{"formula": "Si(100)-(2×1) with a monolayer of hydrogen (one H on every dimerized Si)", "case": "reaction Si-H* + SiH4 → Si-SiH3* + H2 (ligand exchange on a hydrogen-ended surface), slab area 1.18 nm² per cell", "xc": "transition-state theory on HSE06-D3(BJ)//r2SCAN+rVV10", "remark": "not checked against measurements", "base-10 log of the elementary-step rate constant, in s⁻¹, from the adsorbed initial state at 300 °C": -9.5, "base-10 log of the elementary-step rate constant, in s⁻¹, from the adsorbed initial state at 400 °C": -6.4}
{"formula": "otherwise H-covered Si(001)-2×1", "case": "reaction AsH3(g) → AsH2* + H* (dissociative adsorption; AsH2 goes to the Si atom and H to the Ge atom) at the two atoms of one dimer (bare Si and bare Ge), 2.36 nm² cell", "xc": "transition-state theory on ωB97M-V//r2SCAN+rVV10", "remark": "r2SCAN+rVV10 missed its lab check on barriers", "log10[k(800 °C)/s⁻¹], starting from the adsorbed state": 9.0, "log10[k(1000 °C)/s⁻¹], starting from the adsorbed state": 9.5}
{"formula": "clean (11-20) GaN", "case": "reaction AlCl3(g) → AlCl2* + Cl* (dissociative adsorption; AlCl2 goes to the N atom and Cl to the Ga atom) at two bonded surface atoms (bare Ga and bare N), slab area 1.14 nm² per cell", "xc": "transition-state theory on r2SCAN+rVV10", "remark": "this method missed its lab check on barriers", "base-10 log of the elementary-step rate constant, in s⁻¹, from the adsorbed initial state at 700 °C": 4.6, "base-10 log of the elementary-step rate constant, in s⁻¹, from the adsorbed initial state at 900 °C": 6.0, "base-10 log of the elementary-step rate constant, in s⁻¹, from the adsorbed initial state at 1100 °C": 7.1}
{"formula": "hydroxylated (101) surface of α-cristobalite SiO₂, 4.9 OH nm⁻², all single silanols", "case": "reaction O-SiH2(NEt2)* → O-SiH2(NHEt)* + CH2=CH2 (alkene elimination; following O-H* + SiH2(NEt2)2 → O-SiH2(NEt2)* + HNEt2; the grafted Si is bonded to one O of the surface), periodic surface cell, 1.63 nm²", "xc": "transition-state theory on rev-vdW-DF2//r2SCAN+rVV10", "remark": "not checked against measurements", "base-10 logarithm of the barrier-crossing rate constant in s⁻¹ at 100 °C": -11.6, "base-10 logarithm of the barrier-crossing rate constant in s⁻¹ at 200 °C": -6.4, "base-10 logarithm of the barrier-crossing rate constant in s⁻¹ at 300 °C": -3.0, "base-10 logarithm of the barrier-crossing rate constant in s⁻¹ at 400 °C": -0.6}
{"formula": "bilayer-stepped 4H-SiC(000-1), otherwise H-saturated", "case": "reaction Br* + H* → HBr(g) (recombinative desorption) at two neighbouring atoms of a step's edge (Si-Br and Si-H), periodic surface cell, 2.62 nm²", "xc": "transition-state theory on RPBE//r2SCAN+rVV10", "remark": "r2SCAN+rVV10 missed its lab check on barriers; a spin crossing wasn't calculated; the products lie above the transition state; the saddle may be that of another motion", "base-10 logarithm of the barrier-crossing rate constant in s⁻¹ at 1100 °C": 2.8, "base-10 logarithm of the barrier-crossing rate constant in s⁻¹ at 1350 °C": 4.7, "base-10 logarithm of the barrier-crossing rate constant in s⁻¹ at 1600 °C": 6.2}
{"formula": "m-ZrO₂(-111) (clean)", "case": "reaction HfCl4 → HfCl3* + Cl* (dissociative adsorption), periodic surface cell, 1.33 nm²", "xc": "transition-state theory on RPBE//r2SCAN+rVV10", "remark": "r2SCAN+rVV10 missed its lab check on barriers; a lower path may exist", "log10[k(100 °C)/s⁻¹], starting from the adsorbed state": 4.4, "log10[k(200 °C)/s⁻¹], starting from the adsorbed state": 6.1, "log10[k(300 °C)/s⁻¹], starting from the adsorbed state": 7.2, "log10[k(400 °C)/s⁻¹], starting from the adsorbed state": 8.0}
{"formula": "Cu(100) with a terrace Br coverage of 1.0 nm⁻²", "case": "etch step *CuBr + *Br → CuBr2(g) (the Cu is an adatom, and takes Br from the terrace), 1.01 nm^2 surface supercell", "xc": "transition-state theory on rev-vdW-DF2//r2SCAN+rVV10", "remark": "not checked against measurements; a higher saddle may lie on the way; the products lie above the transition state", "log10 of the first-order rate constant k (s⁻¹) for crossing the barrier at 25 °C": 9.8, "log10 of the first-order rate constant k (s⁻¹) for crossing the barrier at 250 °C": 10.9, "log10 of the first-order rate constant k (s⁻¹) for crossing the barrier at 600 °C": 11.5}
{"formula": "clean Si(001)-2×1 with one Ga atom at the nearest top-layer site of the same type, not bonded to the site", "case": "reaction PH3(g) → PH2* + H* (dissociative adsorption) at the two atoms of one dimer (bare Si and bare Si), periodic surface cell, 2.36 nm²", "xc": "transition-state theory on r2SCAN+rVV10", "remark": "this method missed its lab check on barriers; the adsorbed state is at another site", "log10[k(400 °C)/s⁻¹], starting from the adsorbed state": 7.0, "log10[k(600 °C)/s⁻¹], starting from the adsorbed state": 8.2, "log10[k(800 °C)/s⁻¹], starting from the adsorbed state": 9.0, "log10[k(1000 °C)/s⁻¹], starting from the adsorbed state": 9.6}
{"formula": "β-Si₃N₄(0001) surface terminated with 6.0 F and 6.0 NH per nm²", "case": "ligand transfer F* + Si(CH3)4 → CH3* + SiF(CH3)3, which hands CH3 to a top Si atom (originally bonded to 3 N and 1 F), 1.50 nm^2 surface supercell", "xc": "transition-state theory on r2SCAN+rVV10", "remark": "this method missed its lab check on barriers; a lower path may exist", "log10 of the kinetic constant in s⁻¹ for the adsorbed molecule passing over the barrier at 150 °C": -28.4, "log10 of the kinetic constant in s⁻¹ for the adsorbed molecule passing over the barrier at 250 °C": -20.6, "log10 of the kinetic constant in s⁻¹ for the adsorbed molecule passing over the barrier at 350 °C": -15.3}
{"formula": "otherwise unpassivated Ge(001)-(2×1)", "case": "reaction SiH2* → SiH* + H* (decomposition of an adsorbed fragment; the group's H moves to a surface Ge atom that is two bonds from its site) bridging the two atoms of one dimer (Ge and Ge), periodic surface cell, 2.56 nm²", "xc": "transition-state theory on RPBE//r2SCAN+rVV10", "remark": "r2SCAN+rVV10 missed its lab check on barriers", "base-10 logarithm of the barrier-crossing rate constant in s⁻¹ at 300 °C": 2.5, "base-10 logarithm of the barrier-crossing rate constant in s⁻¹ at 400 °C": 4.0, "base-10 logarithm of the barrier-crossing rate constant in s⁻¹ at 500 °C": 5.2}
{"formula": "bare Rh(111)", "case": "reaction OMe* → O* + CH3* (ligand's decomposition on a metal; following MeOH → OMe* + H), 0.99 nm² cell", "xc": "transition-state theory on RPBE//r2SCAN+rVV10", "remark": "its electronic state is in doubt; r2SCAN+rVV10's magnetism here may be an artefact", "base-10 logarithm of the barrier-crossing rate constant in s⁻¹ at 100 °C": -5.5, "base-10 logarithm of the barrier-crossing rate constant in s⁻¹ at 200 °C": -1.6, "base-10 logarithm of the barrier-crossing rate constant in s⁻¹ at 300 °C": 0.9, "base-10 logarithm of the barrier-crossing rate constant in s⁻¹ at 400 °C": 2.8}
{"formula": "Si₀.₇₅Ge₀.₂₅(001)-(2×1) with H background coverage around the reaction site", "case": "reaction Cl* + H* → HCl(g) (recombinative desorption) at neighbouring atoms of two dimers in one row (Si-Cl and Si-H), periodic surface cell, 2.41 nm²", "xc": "transition-state theory on HSE06-D3(BJ)//r2SCAN+rVV10", "remark": "r2SCAN+rVV10 missed its lab check on barriers; a lower path may exist; one random arrangement of the alloy; the saddle may be that of another motion", "base-10 logarithm of the barrier-crossing rate constant in s⁻¹ at 400 °C": -8.9, "base-10 logarithm of the barrier-crossing rate constant in s⁻¹ at 600 °C": -3.4, "base-10 logarithm of the barrier-crossing rate constant in s⁻¹ at 800 °C": 0.0, "base-10 logarithm of the barrier-crossing rate constant in s⁻¹ at 1000 °C": 2.3}
{"formula": "Nb(110) with 7.3 F per nm² on its terrace", "case": "etch step *NbF4 + *F → NbF5(g) (the Nb is an adatom, and takes F from the terrace), 1.23 nm² cell", "xc": "transition-state theory on RPBE//r2SCAN+rVV10", "remark": "not checked against measurements; a higher saddle may lie on the way; the products lie above the transition state", "log10 of the first-order rate constant k (s⁻¹) for crossing the barrier at 25 °C": -2.8, "log10 of the first-order rate constant k (s⁻¹) for crossing the barrier at 250 °C": 3.9, "log10 of the first-order rate constant k (s⁻¹) for crossing the barrier at 600 °C": 7.5}
{"formula": "otherwise H-passivated GaN(0001) slab in which one Si replaces the nearest like top-layer atom not bonded to the reactive site", "case": "reaction NH2* + H* → NH3(g) (recombinative desorption) at two neighbouring top atoms (Ga-NH2 and Ga-H), H adatoms at 0.75 per surface atom, 1.05 nm² cell", "xc": "transition-state theory on HSE06-D3(BJ)//r2SCAN+rVV10", "remark": "r2SCAN+rVV10 missed its lab check on barriers; a higher saddle may lie on the way; the products lie above the transition state; the surface rearranged as it relaxed", "base-10 logarithm of the barrier-crossing rate constant in s⁻¹ at 700 °C": 4.5, "base-10 logarithm of the barrier-crossing rate constant in s⁻¹ at 900 °C": 6.2, "base-10 logarithm of the barrier-crossing rate constant in s⁻¹ at 1100 °C": 7.3}
{"formula": "otherwise clean AlN(10-10)", "case": "reaction H* + H* → H2(g) (recombinative desorption) at two top atoms that surface each other across a trough (Al-H and N-H), 1.23 nm² cell", "xc": "transition-state theory on ωB97M-V//r2SCAN+rVV10", "remark": "r2SCAN+rVV10 missed its lab check on barriers; the products lie above the transition state", "base-10 logarithm of the barrier-crossing rate constant in s⁻¹ at 1100 °C": 8.5, "base-10 logarithm of the barrier-crossing rate constant in s⁻¹ at 1350 °C": 9.2, "base-10 logarithm of the barrier-crossing rate constant in s⁻¹ at 1600 °C": 9.7}
{"formula": "hydroxylated α-Al2O3(0001), with 15.3 bridging OH per nm²", "case": "reaction O-AlEt2* + H2O → O-AlEt(OH)* + C2H6 (co-reactant's ligand exchange; following O-H* + AlEt3 → O-AlEt2* + C2H6; the grafted Al is bonded to one O and one OH of the surface), 1.37 nm² cell", "xc": "transition-state theory on r2SCAN+rVV10", "remark": "this method missed its lab check on barriers", "log10[k(300 °C)/s⁻¹], starting from the adsorbed state": 7.5, "log10[k(400 °C)/s⁻¹], starting from the adsorbed state": 8.2}